DFT results

ZrCoP in F-43m; PBEsol; second-order elastic constant C44 81.58 GPa; Voigt-Reuss-Hill Poisson ratio ν_VRH 0.291; speed of sound (longitudinal, polycrystalline) 6.716 km s⁻¹; polycrystalline transverse sound velocity 3.648 km s⁻¹; θD^el 491.9 K
wurtzite ZnTe in P63mc; PBE; lattice constant a 4.362 Å; cell parameter along the c axis 7.179 Å; ρ_calc 5.419 g/cm³; average nearest-neighbor distance 2.676 Å; vs measured: a = 4.31, c = 7.09 Å (wurtzite, 298 K); ZnTe (F-43m): density 5.7 g/cm³ (300 K)
ordered Al0.5Ga0.5PSe4 in C2; PBEsol; volume per atom 24.8 Å3/atom
LuIn2Ge in P4/mmm; PBEsol; E_f -0.40 eV per atom